With HSE06-D3(BJ)//r2SCAN+rVV10, we obtain for the reaction Hf* + 4 F* + 4 H2(g) → Hf vacancy + HfH4(g) + 4 HF(g) at a top Hf atom (originally bonded to 6 F) on (-111) HfF4 surface (1.78 nm² cell) (remark: r2SCAN+rVV10 missed its lab check on which materials etch) a total reaction energy per atom removed of 11.60 eV.
With r2SCAN+rVV10, we obtain for the reaction Hf* + 4 F* + 4 Sn(acac)2(g) → Hf vacancy + Hf(acac)4(g) + 4 SnF(acac)(g) at a top Hf atom (originally bonded to 6 F; already out on the surface, 6.3 Å from its lattice site) on fluorinated monoclinic HfO2(-111), with 18.3 F per nm² (in a rebuilt form of the surface, 1.31 nm² cell) (remark: this method missed its lab check on which materials etch; the surface has many rebuilt forms, and lower ones may exist; the surface is metastable, as it has a lower form) a total reaction energy per atom removed of 1.64 eV.
With rev-vdW-DF2//r2SCAN+rVV10, we obtain for the etch reaction GaF3(s) + 3 CF3COOH(g) → Ga(CF3COO)3(g) + 3 HF(g) of GaF3(s) (space group R-3c) (remark: only r2SCAN+rVV10 has a lab check's verdict) a total reaction energy per atom removed of 1.85 eV.
With HSE06-D3(BJ)//r2SCAN+rVV10, we obtain for the etch reaction ZrF4(s) + 2 PEt3(g) → ZrF4(PEt3)2(g) of ZrF4(s) (space group C2/c) (remark: only r2SCAN+rVV10 has a lab check's verdict) a total reaction energy per atom removed of 0.45 eV.
Calculations on the reaction Pb* + 2 F* + 2 PMe3(g) → Pb vacancy + PbF2(PMe3)2(g) at a top Pb atom (originally bonded to 7 F) on β-PbF2(111) (1.35 nm² cell) with ωB97M-V//r2SCAN+rVV10 (remark: not checked against measurements; the vacancy's form may be peculiar to r2SCAN+rVV10) yield a total reaction energy per atom removed of 1.44 eV.
Calculations on the reaction Co* + 2 Cl* + N2H4(g) → CoCl2(N2H4)(g) at the added Co atom (originally bonded to 4 Cl) on CoCl2(10-14) with one added CoCl2 unit (1.49 nm² cell) with RPBE//r2SCAN+rVV10 (remark: not checked against measurements; its electronic state is in doubt) yield a total reaction energy per atom removed of -0.57 eV.
Calculations on the reaction Hf* + 4 F* + 3 HNMe2(g) → Hf vacancy + HfF(NMe2)3(g) + 3 HF(g) at a top Hf atom (originally bonded to 6 F) on amorphous HfF4 model (1.39 nm² cell) with r2SCAN+rVV10 (remark: this method missed its lab check on which materials etch; one site of one small amorphous model) yield a total reaction energy per atom removed of 6.44 eV.
Calculations on the etch reaction MgCl2(s) + 2 Hacnac(g) → Mg(acnac)2(g) + 2 HCl(g) (acnac = 4-iminopent-2-en-2-olate) of MgCl2(s) (space group R-3m) with RPBE//r2SCAN+rVV10 (remark: only r2SCAN+rVV10 has a lab check's verdict) yield a total reaction energy per atom removed of 1.28 eV.